Computed values

compound, system, method, remark, result
amorphous InGaZnO4 cooled from the melt at 3 K/ps, "Zn atom (bonded to 4 O at 1.94 to 2.06 Å), non-defective cell, melt-quench realization 3", DFT (r2SCAN), such values missed their lab check; a learned potential made the glass, quadrupole coupling C_Q of ⁶⁷Zn -15.0 MHz; field-gradient asymmetry η 0.46
amorphous SiO2 surface with an OH density of 4.1 nm⁻², "bis(cyclopentadienyl)ruthenium adsorbed on a full inhibitor layer of trimethoxy(propyl)silane (bound by Si(nPr)(OMe)3 + H* → SiC5H13O2* + CH4O; 2.8 per nm²), slab cell with a surface area of 1.45 nm²", ωB97M-V//r2SCAN+rVV10, not checked against measurements; one patch of a glass that a learned potential made; the slab has a lower form, molecular adsorption energy (negative if bound) -0.57 eV